Simulation summary

compound & space group & system & functional & remark & vacuum work function [eV] \\
\hline
VRu4Ge3(100) slab & I4/mmm & 4.2 Å thick layer & r2SCAN meta-GGA & - & 4.8 \\
CoNiInSb(100) slab & P2_1 & 14.6 Å thick layer & r2SCAN+rVV10 & - & 4.5 \\
ErTiGe & - & (001) film, about 8 Å thick, with La for the outermost Er & r2SCAN meta-GGA & doubtful & 2.7 \\
HfPd2Au(110) slab & P4/mmm & 7.3 Å thick layer & TM & - & 4.6 \\